Q: What does HSE06 on r²SCAN geometries give for Hf-doped Zn₂SnO₄ (P₄₁₂₂), 6.25% Hf_Zn, 1.5×10²¹ cm⁻³ (periodic array of neutral dopants, site beside 6 O, at the undoped r2SCAN lattice, site symmetry 2, no spin-orbit coupling) (remark: not checked against measurements; another form is close in energy, and other methods may prefer it)?
A: The Fermi level position above the conduction band edge of the undoped host in the rigid-band approximation (RBA) at the same electron count is 1.938 eV and the Fermi-level density of states N(EF) for the same number of electrons in rigid host bands is 3.4e+21 per eV per cm³.

Q: What does PBEsol + Landauer transport give for Ag substituting for Cu at the Σ5 (310)[001] symmetric tilt grain boundary in θ-CuAl2 (2.2 solute atoms per nm²) (remark: the same calculation in r2SCAN missed its lab check on pure metals' clean boundaries; may include another fault beside the boundary; may not be converged)?
A: The segregation-induced change in GB specific resistance is 0.007 fΩ m², the RA is 0.454 fΩ m², the mean probability of electron backscattering at the interface is 30.2 % and the Landauer conductance per unit area is 0.6666 ×10¹⁵ S/m².

Q: What does HSE06 hybrid DFT give for Ru replacing Bi (RuBi) in monoclinic BiSbTe₃ (space group P2/m) (an ordered alloy) (remark: this method missed its lab check)?
A: The maximum stable charge state is 0.00 e and the lowest stable net charge is -1 e.

Task: estimate the r2SCAN meta-GGA result for Mn on Ga's site next to Sn on Ga's site in wurtzite GaN (space group P63mc) (net spin 4 μB at charge +1 and 5 μB at charge 0) (remark: from an extrapolated curve; such barriers missed their lab check, and real ones can be far lower).
Answer: classical barrier to hole trapping by the defect in charge state 0, from configuration-coordinate curves 0.12 eV

Task: estimate the PBEsol on r²SCAN geometries result for N on O's site (1.5 Å into the monoclinic HfO2(010) from the electrode's outer plane; nearest its centre are N at 0.0 Å, Ti at 1.8 Å and Ti at 2.0 Å) in a stack of TiN(001)/monoclinic HfO₂(010)/TiN(001) capacitor with excess oxygen (7.5 atoms/nm²) (remark: atoms' shifts narrowly missed their lab check; one small model of the interface; includes a wider rearrangement of the stack).
Answer: defect-induced Ti 2p BE shift in the initial-state approximation (one atom, 1.8 Å from the defect center) -1.36 eV, defect-induced Ti 2p BE shift in the initial-state approximation (one atom, 2.0 Å from the defect center) -0.47 eV, defect-induced Hf 4f BE shift in the initial-state approximation (one atom, 2.1 Å from the defect center) -0.01 eV, defect-induced N 1s BE shift in the initial-state approximation (one atom, 2.6 Å from the defect center) -0.05 eV, defect-induced O 1s BE shift in the initial-state approximation (one atom, 2.6 Å from the defect center) -0.08 eV and defect-induced O 1s BE shift in the initial-state approximation (one atom, 2.7 Å from the defect center) 0.01 eV

Q: What does r²SCAN+rVV10 give for the band of the bend of OH bonded to Hf (the higher in wavenumber of 2 such; one mode per cell) at the reacting site before the step O-HfCl(OH)2* + H2O → O-Hf(OH)3* + HCl (earlier: HfCl4 binds at O-H and loses Cl as HCl, then H2O replaces the grafted group's Cl with OH, releasing HCl (twice)) on α-cristobalite SiO₂(101) slab bearing 4.9 single silanols (≡Si-OH) per square nanometer of surface (1.6 nm² cell) (remark: such values missed their lab check in r2SCAN+rVV10; less sure, as it couples to atoms that were held)?
A: The harmonic normal-mode frequency is 739 cm^-1.

Task: estimate the r2SCAN meta-GGA result for an O atom (bonded to 3 In; 3.53 Å from the defect) at interstitial H (charge +1; as a hydroxyl; nearest metals Zn at 2.6 Å, In at 2.6 Å, Ga at 2.6 Å, In at 2.7 Å and Zn at 2.8 Å) in amorphous InGaZnO₄ (remark: such values missed their lab check; a learned potential made the glass; includes a lasting rearrangement of the glass).
Answer: ¹⁷O quadrupolar coupling constant C_Q 2.81 MHz and η (EFG) 0.68

Q: What does PBEsol ΔSCF on r²SCAN+rVV10 geometries give for a C atom (bonded to 3 H and N; one of 6 alike) of intact adsorbed ZrCp(NMe2)3 on OH-terminated amorphous Al₂O₃ (7.2 OH nm⁻²) (coverage 0.45 per nm²) (remark: its lab check passed, but had no case like this; one small patch, and a learned potential made the glass; the surface is metastable, as it has a lower form; at best metastable, as a reacted form is lower; a bond of the surface opens)?
A: The C 1s core ionization energy (relative to the vacuum level of the surface with no adsorbate, calibrated using one experimental peak) is 290.79 eV.